Computed values

Co2 Ga3 Mg2 [C2/m, no. 12] was studied in PET-OMat-S (machine-learned potential), where its ΔE_f equals -0.2 eV atom⁻¹.
Within DFT-HSE06, Sr2Ge3Se8 [C2/m] is found to have a ΔE_f of -0.7 eV atom⁻¹.
Within DFT (LDA), In6 Lu1 Y1 [P4/mmm, no. 123] (remark: doubtful: it includes the strain energy of another functional's geometry) is found to have a ΔE_f of -0.5 eV atom⁻¹.
Within MS0, C3 P1 V6 [R3, no. 146] (remark: doubtful: it includes the strain energy of another functional's geometry) is found to have a ΔE_f of -0.4 eV atom⁻¹.
Ca2 Cu3 Ga1 [R-3m, no. 166] was studied in SevenNet-l3i5 (machine-learned potential), where its ΔE_f equals -0.2 eV atom⁻¹.
Within DFT-HSE06, In2 O4 Pb1 [Fd-3m, no. 227] is found to have a ΔE_f of -1.5 eV atom⁻¹.
Within MACE-MPA-0+D3(BJ) (machine-learned potential), ordered InTe0.5Se0.5 [P-6m2, no. 187] is found to have a ΔE_f of -0.4 eV atom⁻¹.
Within DFT-PBEsol, Ge1 Mg2 S4 [P-3m1, no. 164] is found to have a ΔE_f of -1.0 eV atom⁻¹.
Within PET-OMAD-S (machine-learned potential), wurtzite ZnS [P63mc] (started as wurtzite) is found to have a ΔE_f of -0.8 eV atom⁻¹. In experiments on ZnS (phase not stated), the formation enthalpy is -206 kJ/mol (298 K).
Within DFT-r2SCAN, Ni1 Si4 Ti1 [F222, no. 22] is found to have a ΔE_f of -0.1 eV atom⁻¹.
Within RPA@PBEsol, Ni2In-type Mn2Sn (spins ferromagnetic) (remark: doubtful: it includes the strain energy of another functional's geometry) is found to have a ΔE_f of 0.0 eV atom⁻¹.
Bi2 Ca2 Se1 Sr2 [I4/mmm, no. 139] was studied in OFR2 (remark: doubtful: it includes the strain energy of another functional's geometry), where its ΔE_f equals -1.3 eV atom⁻¹.
Co1 Ru1 Si2 Ti2 [R3m, no. 160] was studied in RPA@r²SCAN, where its ΔE_f equals -0.3 eV atom⁻¹.
C2 Ga1 Sn1 V4 [P-6m2, no. 187] was studied in MACE-MPA-0 (machine-learned potential), where its ΔE_f equals -0.5 eV atom⁻¹.
ordered MoSn0.5Si0.5 [R3m, no. 160] was studied in DFT-PBEsol, where its ΔE_f equals 0.1 eV atom⁻¹.
Within DFT-HSE06, Al1 Y4 Zn2 [R-3m, no. 166] is found to have a ΔE_f of -0.3 eV atom⁻¹.